DFT results

Ir_C in cubic C (Fd-3m, No. 227) (charge 0, spin 1/2, about C3v symmetry, nucleus: Ir with 12 C at 1.84 to 2.58 Å, part of the defect and with the most spin) was studied in HSE06 hybrid DFT (remark: transition-metal guests' couplings missed their lab check; the orbital term is left out, and may be large; the isotropic part lacks core polarization; in a test radical the isotropic part was over 25% off the all-electron value), where its anisotropic ¹⁹³Ir hyperfine constant b (A∥ = a + 2b) equals 52.9 MHz.

Ir_Ti in tetragonal SrTiO3 (I4/mcm, No. 140) (charge +1, spin 1, about C1 symmetry, nucleus: Ir with 6 O at 1.88 to 1.98 Å, part of the defect and with the most spin) was studied in HSE06 hybrid DFT (remark: transition-metal guests' couplings missed their lab check; some of the distortion may be the host's own; the orbital term is left out, and may be large; the isotropic part lacks core polarization; in a test radical the isotropic part was over 25% off the all-electron value), where its anisotropic ¹⁹³Ir hyperfine constant b (A∥ = a + 2b) equals 10.4 MHz.